r2SCAN with HSE06 band edges run on CaInF5 (calcium indium fluoride) [C2/c], In-on-Ca antisite defect, growth conditions most conducive to defect formation finished: formation energy with Fermi level at valence band top (charge +1) = -4.99 eV, formation energy with Fermi level at valence band top (charge 0) = 0.94 eV, formation energy with Fermi level at valence band top (charge -1) = 6.47 eV
r2SCAN with HSE06 band edges run on half-Heusler TbPtSb, O on the Sb site, growth conditions most conducive to defect formation finished: formation energy with Fermi level at valence band top (charge +1) = 4.43 eV, formation energy with Fermi level at valence band top (charge 0) = 4.08 eV, formation energy with Fermi level at valence band top (charge -1) = 4.39 eV, formation energy with Fermi level at valence band top (charge -2) = 5.34 eV, formation energy with Fermi level at valence band top (charge -3) = 6.51 eV
r2SCAN+rVV10 with HSE06 band edges run on CuAu-I ordered InGaAs2 [P-4m2], C on As's site, in the growth that favours it most finished: formation energy with Fermi level at valence band top (charge 0) = 2.48 eV, formation energy with Fermi level at valence band top (charge -1) = 2.50 eV
r2SCAN with HSE06 band edges run on monoclinic Y2O3 [C2/m], Zr on Y's site, site 4i at 0.47 0 0.19, in the growth that favours it most (remark: further charges may be stable) finished: formation energy with Fermi level at valence band top (charge +1) = -4.10 eV, formation energy with Fermi level at valence band top (charge 0) = 0.52 eV, formation energy with Fermi level at valence band top (charge -1) = 6.28 eV
r2SCAN with HSE06 band edges run on 4H-carborundum [P63mc], As on the C site, 2b position, (x, y, z) = (1/3, 2/3, 0.44), growth chemical potentials giving the defect its lowest E_form (remark: further charges may be stable) finished: formation energy with Fermi level at valence band top (charge +1) = 1.27 eV, formation energy with Fermi level at valence band top (charge 0) = 4.36 eV
r2SCAN with HSE06 band edges run on Rb2Cu2TiS4 (rubidium copper titanium sulfide) [P42/mcm], S self-interstitial, growth conditions most conducive to defect formation finished: formation energy with Fermi level at valence band top (charge -1) = 3.75 eV, formation energy with Fermi level at valence band top (charge -2) = 6.61 eV
r2SCAN+rVV10 with HSE06 band edges run on CdGaSbSe [R3m], F on the Se site, growth conditions most conducive to defect formation finished: formation energy with Fermi level at valence band top (charge +1) = 0.80 eV, formation energy with Fermi level at valence band top (charge 0) = 1.65 eV, formation energy with Fermi level at valence band top (charge -1) = 2.11 eV, formation energy with Fermi level at valence band top (charge -2) = 3.81 eV
r2SCAN with HSE06 band edges run on Hf3GeO8 [I-42m], Ge self-interstitial, growth conditions most conducive to defect formation (remark: further charges may be stable) finished: formation energy with Fermi level at valence band top (charge +4) = -6.64 eV, formation energy with Fermi level at valence band top (charge +3) = -2.55 eV, formation energy with Fermi level at valence band top (charge +2) = -0.15 eV, formation energy with Fermi level at valence band top (charge +1) = 4.33 eV, formation energy with Fermi level at valence band top (charge 0) = 7.15 eV, formation energy with Fermi level at valence band top (charge -1) = 11.63 eV